DFT results

TaVNi6 (space group Cmmm), +2% uniaxial strain along [100] by PET-OMAD-S (machine-learned potential) (remark: without LO-TO splitting) -> maximum zone-center phonon frequency (no LO-TO splitting) 272 cm-1
cubic caesium lead chloride by SevenNet-0 (machine-learned potential) (remark: without LO-TO splitting) -> maximum zone-center phonon frequency (no LO-TO splitting) 105 cm-1